DFT results

crystal & case & theory & remark & O 1s binding energy shift in the initial-state approximation, relative to the O mean in the pristine film [eV] & change in the atom's initial-state O 1s binding energy on introducing the defect [eV] \\
\hline
amorphous InGaZnO₄ quenched at 270 K/ps & O atom (bonded to 1 In, 1 Ga and 2 Zn; to 1 In, 1 Ga and 1 Zn without the defect; 2.92 Å from the defect) at an O vacancy (charge 0; the missing O was bonded to 1 In, 1 Ga and 2 Zn; nearest metals Ga at 1.5 Å, Zn at 1.8 Å, In at 2.3 Å, Zn at 2.6 Å and Ga at 3.4 Å) & r2SCAN & not checked against measurements; a learned potential made the glass; the structure isn't a minimum in HSE06; includes a lasting rearrangement of the glass; with the core hole its sign may differ & -0.16 & 0.41 \\